Calculated properties

Calculations on WZnN2 (P6_3/mmc) with LDA (remark: doubtful: it includes the strain energy of another functional's geometry) yield a formation energy from the elements of -0.90 eV/atom.
With vdW-DF3-opt1, we obtain for Pd5In (P-62m) a formation energy from the elements of -0.31 eV/atom.
Calculations on ordered In0.5Ga0.25Al0.25P (I-4) with PET-MAD-S 1.6 (machine-learned potential) yield a formation energy from the elements of -0.49 eV/atom.
Calculations on Y2ZnSb4 (P-4m2) with optB88-vdW yield a formation energy from the elements of -0.66 eV/atom.
With optB86b-vdW, we obtain for Al6SbAs5 (Cm) (remark: doubtful: it includes the strain energy of another functional's geometry) a formation energy from the elements of -0.18 eV/atom.
With r2SCAN, we obtain for Na2CN2 (C2/m) a formation energy from the elements of -0.64 eV/atom.
Calculations on Mg4Ca2Eu3Ba3 (I4/mmm) with HSE06 (remark: not the ground state) yield a formation energy from the elements of -0.04 eV/atom.
With PBEsol, we obtain for Ag4TiMg3 (P4/mmm) a formation energy from the elements of -0.14 eV/atom.
With AM05, we obtain for Ga3Co2 (P-3m1) a formation energy from the elements of -0.32 eV/atom.
With r2SCAN, we obtain for CuAgSr2As2 (P-6m2) a formation energy from the elements of -0.91 eV/atom.
With WC, we obtain for ordered MgHf0.5Ti0.5N2 (P2/m) (remark: doubtful: it includes the strain energy of another functional's geometry) a formation energy from the elements of -1.76 eV/atom.
Calculations on HgBa2SOBr2 (Cm) with mBEEF yield a formation energy from the elements of -2.03 eV/atom.
With r2SCAN, we obtain for Y2Si2O7 (P21/m) a formation energy from the elements of -3.51 eV/atom.
With HSE06, we obtain for Hf3Te2Se (R32) a formation energy from the elements of -0.96 eV/atom.
Calculations on Hg2ZnSeTe2 (P3m1) with PET-OMat-S (machine-learned potential) yield a formation energy from the elements of -0.26 eV/atom.
Calculations on ordered Cs0.5Rb0.5VAs2 (F-43m) with HSE06 yield a formation energy from the elements of -0.30 eV/atom.